InGaZnO4 in the R3m structure with 11.1% Te occupancy of the Ga positions (dopant density 1.4×10²¹ cm⁻³) (crystal with separate Ga and Zn layers, neutral dopants in a periodic supercell, undoped r2SCAN lattice parameters, C_s site symmetry, without SOC) was studied in LAK on r2SCAN geometries (remark: not checked against measurements; another form is close in energy, and other methods may prefer it), where its total magnetic moment per dopant equals 1 Bohr magnetons, its local spin moment m_Te equals 0.50 Bohr magnetons and its magnetization on the sites adjacent to Te equals 0.26 Bohr magnetons.
Within LDA on r2SCAN+rVV10 geometries, a shorted capacitor of polar (Pca21) Hf0.5Zr0.5O2 (001) between W(110) electrodes (8 cation planes thick, ordered alloy, bcc W strained to fit the film, abrupt single-domain model, polarization counted from cubic fluorite, with Ta in place of the metal of the electrode's first plane at its top interface, at the top electrode) (remark: the same calculation in r2SCAN+rVV10 missed its lab check; includes any change in the interface's bonding) is found to have a change in electron barrier height on polarisation reversal (pointing away from the electrode minus towards it) of -0.04 eV.
Within DD-PBE0 on HSE06 geometries, Fe_{Ti} in rutile (titanium dioxide) (charge -1, spin 5/2, about D2h symmetry, nucleus: Ti with 6 O at 1.92 to 2.00 Å, 2.96 Å from the atom with the most spin, mean of 2 alike) is found to have a spin density integrated over the atom's Voronoi cell of 0.003 electrons.
P_{Si}-O_{i} in alpha-quartz silica (total magnetic moment 0 μB for q = +1 and 1 μB for q = 0, metastable configuration at q = 0) was studied in DD-r2SCAN, where its (0/+1) defect level above the top of the valence band equals 4.27 eV and its (0/+1) defect level below the bottom of the conduction band equals 6.31 eV.